Crystal, Space group, Method, Remark, Maximum zone-center phonon frequency (no LO-TO splitting) [cm^-1]
calcium bismuth telluride (CaBiTe3), "C2/m, No. 12", GGA-PBEsol, without LO-TO splitting, 166